Computed values

formula  space group  system  functional  remark  result
Ti2AlN  P63/mmc  vacancy-mediated Cd diffusion, replacing aluminum, with an aluminum-site vacancy as its partner  optB86b-vdW on r2SCAN geometries  not checked against measurements  vacancy–solute binding energy, positive for attraction 0.04 eV
AlSb (F-43m) with Si on 1.56% of the Sb sites (2.7×10²⁰ cm⁻³)  -  periodic array of neutral dopants, at the undoped r2SCAN+rVV10 lattice, no spin-orbit coupling  LAK on r2SCAN geometries  the same calculation in HSE06 missed its lab check  optical (conductivity) effective mass of holes 0.411 m₀; bare plasma energy 0.948 eV
Ge(100)-(2×1) surface made up of H–Ge–Ge–SH dimers with all SH groups on one side of the row  -  band of the Hf-N stretch of N bonded to two C and Hf (mixed with the rock of CH3 bonded to N; symmetric N-C stretch of CH3 bonded to N; 2 modes per cell) at the reacting site after the step S-H* + Hf(NMe2)4 → S-Hf(NMe2)3* + HNMe2, 1.3 nm² per periodic cell  r2SCAN+rVV10  not checked against measurements; the product may have lower forms  infrared intensity per cell for polarization perpendicular to the surface 6.2 km/mol
bare Rh(111)  -  surface Rh atom (bonded to 9 Rh, and to 2 C of the adsorbate; 0.2 Å above the adsorbate-free surface's top heavy atom; one of 2 alike) beside intact adsorbed Ru(EtCp)2, coverage 1.01 per nm²  PBEsol ΔSCF on r2SCAN+rVV10 geometries  its lab check passed, but had no case like this; partly dissociated, with a bond stretched by over 18%  Rh 3d5/2 core-level binding energy (CLBE, Fermi-level reference, aligned to one measured peak) 307.15 eV; ΔBE(Rh 3d5/2) vs. the substrate peak -0.07 eV
Mg diffusion along the coincidence-site-lattice interface between Ir(111) and O-terminated α-quartz SiO2(0001)  -  13:4 heterointerface supercell, azimuthal angle 13.9°, misfit strain of -0.4% and -0.4% accommodated in SiO2  RPBE  the same calculation in r2SCAN missed its lab check; an idealized interface; may depend on the cell's width; metastable, as the host can rebuild around the defect; the defect probably lies lower away from the interface  segregation energy from the Ir lattice interior, most stable bulk site as reference (negative = stable segregation) -2.92 eV
oxygen vacancy after N addition in the near-interface region of Al2O3 (amorphous) on In2O3(001) (bixbyite)  -  located in bixbyite-type In2O3 at a distance of 2.4 Å from interface 1  HISS  one site in one model; the passivant doesn't stay bonded at the defect; the defect moves or rebonds away from this site; includes a wider rearrangement of the stack; an unsure charge correction; the same calculation in HSE06 missed its lab check  E(+5/+4) − E_V in bixbyite In2O3 1.27 eV
zinc-blende CdTe  F-43m  interstitial Ru  HSE06  a lower state may be missing; this method missed its lab check on levels  E_ZPL (hole capture, initial charge 0) 1.22 eV; d_FC (hole capture, initial charge state 0) 0.36 eV; PL band maximum ħω_max for radiative capture of a VBM hole in charge state 0 0.86 eV; emission linewidth at 300 K for hole capture by the 0 charge state 0.32 eV
amorphous Ga-Zn-O with Ga:Zn = 1:5  -  Zn atom (bonded to 4 O; 3.26 Å from the defect) at interstitial H (charge -1; as a hydroxyl; nearest metals Ga at 2.4 Å, Zn at 2.4 Å, Zn at 2.8 Å, Zn at 3.0 Å and Zn at 3.1 Å)  HSE06 on r2SCAN geometries  such values missed their lab check; a learned potential made the glass; metals trap two of the electrons, and in HSE06 such forms are almost never as stable as charge +1; includes a lasting rearrangement of the glass  ⁶⁷Zn quadrupole coupling C_Q (eQV_zz/h) 20.7 MHz
otherwise H-covered Si(001)-2×1 with rebonded SB steps  -  reaction Br* + H* → HBr(g) (recombinative desorption) at two neighbouring rebonded atoms at a step's foot (Ge-Br and Ge-H), 4.73 nm² cell  RPBE//r2SCAN+rVV10  not checked against measurements; a state with two lone dangling bonds may have a lower, spin-polarized form  energy of reaction to the separated products 2.06 eV
Al(CH3)I2(ads) → Al(CH3)I(ads) + I(ads) on the Mo(110) surface  -  -  harmonic transition-state theory on RPBE//rev-vdW-DF2  an adsorbate has partly split; a pose with a barely broken bond is lower  log10 of the reverse reaction rate per site in s⁻¹ at unit coverages and 300 °C 8.7
reaction NH3* + Cl* → NH2* + HCl* on Ru(0001) precovered with 5.9 Cl per nm²  -  slab cell with a surface area of 1.02 nm²  r2SCAN+rVV10//rev-vdW-DF2  not checked against measurements  reaction energy at infinite separation of the adsorbed species 1.54 eV
TS for inward diffusion of H into FM Ni(100)  -  1.8 H atoms per nm², between the lowest-energy site up to 2.15 Å below the surface and the lowest-energy site 2.15–4.3 Å below it  rev-vdW-DF2  -  largest host-lattice atomic displacement u_max 0.14 angstrom; deformation energy E_def of the host lattice 0.24 eV
surface reaction NH3_ad → NH2_ad + H_ad on Si-terminated TaSi2(10-12) in the presence of 7.9 coadsorbed N per nm²  -  slab cell with a surface area of 1.53 nm²  harmonic transition-state theory on optB88-vdW//rev-vdW-DF2  the same calculation in rev-vdW-DF2 missed its lab check on clean surfaces' barriers; the surface itself rearranges; the barrier may be too high, as the path starts above the reactants' lowest state; the layer rearranges into a higher form than its reference, and a lower one may exist; the search may have missed a lower arrangement of the layer; may include a further rebuilding of the surface  lg(k_fwd/s⁻¹) at 200 °C -0.5; lg(k_fwd/s⁻¹) at 300 °C 1.9; lg(k_fwd/s⁻¹) at 400 °C 3.6; log10 of the reverse reaction rate per site in s⁻¹ at unit coverages and 300 °C -7.1
diamond cubic Si  Fd-3m  Au_Si–Se_Si center, spin-polarized, total moment 1 μB at charge state 0 and 0 μB at charge state -1  DD-r2SCAN  -  configuration-coordinate difference ΔQ between the q = 0 and q = -1 equilibrium geometries 2.20 amu^½ Å; maximum ionic displacement between the 0 and -1 charge states 0.11 angstrom
the gas-phase protolysis NbBr5 + (CH3)2NNH2 → Nb(CH3N(CH3)NH)Br4 + HBr  -  -  transition-state theory with Eckart tunneling on ωB97M-V//ωB97X-D3(BJ)  this method missed its lab check on rates; overstated, as the saddle lies below the reactants  common logarithm of the high-pressure limiting rate coefficient in cm³ molecule⁻¹ s⁻¹ at 100 °C -13.8; common logarithm of the high-pressure limiting rate coefficient in cm³ molecule⁻¹ s⁻¹ at 200 °C -14.2; common logarithm of the high-pressure limiting rate coefficient in cm³ molecule⁻¹ s⁻¹ at 300 °C -14.4; common logarithm of the high-pressure limiting rate coefficient in cm³ molecule⁻¹ s⁻¹ at 400 °C -14.5
MgF2(110)  -  reaction Mg(C2H5)* + F* + C2H6(g) → Mg(C2H5)2* + HF(g) at a top Mg atom (originally bonded to 5 F), 1.58 nm² slab cell  HSE06-D3(BJ)//r2SCAN+rVV10  not checked against measurements  energy of reaction for ligand uptake 3.69 eV
gaseous Pd(OAc)  -  name: (acetato)palladium  binary-encounter-Bethe (BEB) theory on G0W0 levels//ωB97X-D3(BJ)  not checked against measurements  total EI cross section (70 eV) 14.9 Å²; total EI cross section (100 eV) 14.9 Å²; total EI cross section (200 eV) 12.5 Å²; total EI cross section (500 eV) 7.69 Å²; total EI cross section (1000 eV) 4.75 Å²
the gas-phase protolysis RuF5 + (CH3)3CNH2 → Ru((CH3)3CNH)F4 + HF  -  -  ωB97M-V//ωB97X-D3(BJ)  this method missed its lab check on transition metals' reaction enthalpies  reaction enthalpy ΔH_r (298 K) -139.4 kJ mol⁻¹; ΔG of reaction at 100 °C and 1 bar -123.3 kJ mol⁻¹; ΔG of reaction at 200 °C and 1 bar -118.6 kJ mol⁻¹; ΔG of reaction at 300 °C and 1 bar -114.1 kJ mol⁻¹; ΔG of reaction at 400 °C and 1 bar -109.6 kJ mol⁻¹
reaction Co(iPr-amd)2* + H* → Co(iPr-amd)* + HiPr-amd* on Co/Si-terminated CoSi(100) precovered with 10.2 H per nm²  -  1.56 nm² cell, HiPr-amd: N,N'-diisopropylacetamidine, iPr-amd: N,N'-diisopropylacetamidinate  harmonic transition-state theory on optB88-vdW//rev-vdW-DF2  the same calculation in rev-vdW-DF2 missed its lab check on clean surfaces' barriers; close to its periodic image, so may depend on the cell's size; the barrier may be far too high, as the path may not begin at the reactant's lowest pose; may be too fast, as any rise to the separated fragments isn't counted  log10(k_f/s⁻¹) at 200 °C, per site at unit coverages -2.9; log10(k_f/s⁻¹) at 300 °C, per site at unit coverages 0.1; log10(k_f/s⁻¹) at 400 °C, per site at unit coverages 2.1
MoBr4* + H* → MoBr3* + HBr* reaction on the tetragonal polymorph of MoSi2, (110) surface, Mo/Si-terminated  -  -  rev-vdW-DF2  the saddle is only one stage's, and another may be higher; DFT didn't follow the whole path; the saddle is mainly another motion than the bond's breaking  Mo-Br separation at the saddle point for the dissociating bond 2.69 angstrom; forming Br-H bond distance at the TS 1.52 angstrom; rigid-slab imaginary frequency at the first-order saddle point, given as a positive number 504 cm-1; total net Bader charge of the adsorbed species in the TS geometry -0.75 e; zero-point vibrational energy correction to the forward reaction barrier -0.02 eV
TaN  Fm-3m  unsupported nanowire of diameter 1.02 nm with its axis along [110], made, 24 atoms/cell, cell formula Ta12N12, 300 K, I ∥ wire axis  r2SCAN  not checked against measurements; magnetic here, unlike the bulk, perhaps spuriously; another spin state competes  conductance in the ballistic limit 4.68 G₀; area-normalized ballistic conductance 0.441 ×10¹⁵ S/m²; specific ballistic conductance (G/A) divided by its bulk value 0.268; σ/σ_bulk in the constant relaxation time approximation with τ = τ_bulk 0.174; percentage of ballistic conductance carried by majority-spin electrons 58 %
bond-breaking step that turns adsorbed CH3CCHC(CH3)O into adsorbed CH3C(O)CHCCH2 plus hydrogen adatom on Al/Ru-terminated RuAl(110)  -  -  r2SCAN+rVV10//rev-vdW-DF2  not checked against measurements; the slab's lower magnetic state isn't used  reaction energy at infinite separation of the adsorbed species -0.37 eV
Al3Zr  I4/mmm  free-standing 0.71 nm thick (110) film, D023 structure, 5 atomic layers, both faces Al-terminated, 300 K, current along [1-1-1]  PBEsol on rescaled r2SCAN geometries  not checked against measurements  ballistic conductance normalised to width 4.59 G₀/nm; area-normalized ballistic conductance 0.504 ×10¹⁵ S/m²; specific ballistic conductance (G/A) divided by its bulk value 1.60; σ/σ_bulk in the constant relaxation time approximation with τ = τ_bulk 1.29
an S vacancy with added F near the interface of amorphous HfO2 on monolayer WS2  -  1.5 Å into the monolayer WS2 from interface 1  r2SCAN+rVV10  one site in one model; not checked against measurements  binding energy (positive if bound) relative to interstitial F 0.9 Å into the amorphous HfO2 (Fermi level at the VBM of monolayer WS2) 1.68 eV; binding energy (positive if bound) relative to interstitial F 0.9 Å into the amorphous HfO2 (Fermi level at mid-gap of monolayer WS2) -0.03 eV